orthorhombic PtAgRuTi (Pmmm, orthorhombic); hybrid DFT (HSE06) (remark: doubtful: it includes the strain energy of another functional's geometry); ΔE<sub>f</sub>: -0.3 eV/atom
tetragonal TlCu<sub>2</sub>BSe<sub>4</sub> (I-4, tetragonal); DFT (PBEsol); ΔE<sub>f</sub>: -0.1 eV/atom
rhombohedral ordered MgAl<sub>1.5</sub>In<sub>0.5</sub>Se<sub>4</sub> (R-3m, rhombohedral); DFT (PBEsol); ΔE<sub>f</sub>: -0.9 eV/atom
orthorhombic InAu<sub>4</sub>Y (Cmmm, orthorhombic); SOGGA11; ΔE<sub>f</sub>: -0.5 eV/atom
Ti3NbAl2 (P-3m1); hybrid DFT (HSE06); ΔE<sub>f</sub>: -0.4 eV/atom
cubic CuSc<sub>5</sub>S<sub>8</sub> (F-43m, cubic); r²SCAN+SOC; ΔE<sub>f</sub>: -2.0 eV/atom
cubic InAu<sub>2</sub>Ca (Fm-3m, cubic); hybrid DFT (HSE06) (remark: doubtful: it includes the strain energy of another functional's geometry); ΔE<sub>f</sub>: -0.6 eV/atom
tetragonal ZnYCa (I4mm, tetragonal); rMS-RPBEl; ΔE<sub>f</sub>: -0.2 eV/atom